| Compound | Space group | System | Method | Remark | Result |
|---|---|---|---|---|---|
| free-standing (110) slab of polar orthorhombic (Pca21) Hf0.5Zr0.5O2 with 8 cation layers | - | c as the polar axis, Hf layers alternating with Zr layers, each surface carrying 2 adsorbed H2O per 37 Å² | one-shot HSE06 on r2SCAN+rVV10 orbitals and geometries | not checked against measurements | E_rel w.r.t. monoclinic P21/c bulk and H2O(g) at 0 K 88.9 meV per cation; energy of the parent bulk crystal relative to the bulk monoclinic (P21/c) phase 66.7 meV per cation |
| amorphous sp² network of BN | - | reaction B-N + H2 → B-H + H-N of one molecule with one B-N bond, a single typical 1.46 Å bond between the attacked B (bound to 3 N) and the leaving N (bound to 3 B, angles to the bond 119° and 129°) | transition-state theory on r2SCAN+rVV10 | not checked against measurements; the glass is a bond-switching model; the attacked bond doesn't fully break; no tunnelling or back reaction | log₁₀(k0/s⁻¹) at 900 °C, with the zero-point term absorbed into the prefactor k0 9.1 |
| β-Ga2O3 (C2/m) with substitutional Si_Ga at a concentration of 1.6×10²¹ cm⁻³ (4.17% of Ga sites) | - | dopants: neutral and periodic, site neighbors: 4 O, lattice: undoped r2SCAN, site symmetry: m, SOC: off | r²SCAN | not checked against measurements | free electrons per dopant 1 |
| zinc-blende Si0.5Ge0.5 | - | V_{Si}, an ordered alloy, charge +1, spin 1/2, about C3v symmetry, nucleus: Ge with 3 Si at 2.41 Å, with the most spin | DD-PBE0 on HSE06 geometries | sensitive to the k-mesh; rough, as it's sensitive to the k-mesh; the isotropic part lacks core polarization | isotropic ⁷³Ge hyperfine constant -161 MHz; ⁷³Ge dipolar hyperfine constant T (A∥ = a_iso + 2T) -17.0 MHz |
| CuAl2 | I4/mcm | interstitial S | RPBE + defect scattering theory | not checked against measurements | isotropic average of the dilute-limit defect resistivity per at.% 11.7 μΩ cm per at.% |
| gaseous PCl2(OiPr) | - | name: dichloro(isopropoxy)phosphine | ωB97M-V//ωB97X-D3(BJ) | not checked against measurements | IE_v 10.02 eV; adiabatic ionization energy 9.12 eV; AEA 0.77 eV; negative-ion vertical detachment energy 3.19 eV |
| monoclinic ordered Sc0.125Al0.875N | Cm | Sn_{Al}, ordered alloy, Wyckoff position 2a, neighbors: 4 N, mean distance 1.91 Å, optimal growth conditions for incorporation on this site, element-referenced chemical potentials Sn: 0 eV, Al: -2.23 eV | r2SCAN with HSE06 band edges | the host itself is unstable; the chemical potentials are unsure; an unsure finite-size correction; not checked against measurements | energy of formation for net charge -4 with the electron chemical potential at the VBM 24.22 eV |
| gas-phase reaction Ni(Me-amd)2 → Ni(CH3NC(CH3)NCH2) + HMe-amd | - | HMe-amd: N,N'-dimethylacetamidine, Me-amd: N,N'-dimethylacetamidinate | CCSD(T)//PBE0-D3(BJ) | not checked against measurements; a large T1 diagnostic; a ground state's spin is unsure | reaction enthalpy ΔrH at T = 298 K 240.5 kJ/mol |
| gas-phase dissociative ionization e⁻ + Ge2 → Ge⁺ + Ge + 2 e⁻ | - | parent molecule: digermanium | CCSD(T)//ωB97X-D3(BJ) | not checked against measurements; an atom's spin-orbit lowering may be too small | thermochemical threshold at 0 K 10.49 eV |
| a Si dangling bond (backed by two O and one Si) near the interface of SiO2 on Si(001) (model 2) | - | 0.9 Å into the amorphous SiO2 from interface 1, total charge 0, reaction: Si-H + H2O → Si-OH + H2 | RPBE | one path at one site in one model; not checked against measurements | Ea (forward) 1.57 eV |
| HCN on the Mo/Si-terminated (110) surface of tetragonal MoSi2 | - | - | RPBE//rev-vdW-DF2 | the same calculation in rev-vdW-DF2 missed its lab check | surface binding energy of the adsorbate, Eb (negative if bound) -1.48 eV; E_f [CH4(g)/NH3(g)/H2(g) reference] 1.72 eV |
| Mo(C6H6)2 on clean Mo(110) | - | molecular adsorbate, areal density 0.89 nm⁻² | rev-vdW-DF2 | the same calculation in r2SCAN+rVV10 missed its lab check; partly dissociated, with a bond stretched by over 18%; at best metastable, as a reacted form is lower in r2SCAN+rVV10 | adsorption energy, negative when adsorption is favourable -3.06 eV |